Calculated properties

WC run on gold(I) chloride, freestanding sheet, biaxially strained in plane by -0.5% finished: harmonic mean of the directional hole effective masses = 0.555 mₑ
AM05 run on PdPtGeSi (Pmm2), on the lattice of PdNiGeSi finished: calculated energy band gap = 0.00 eV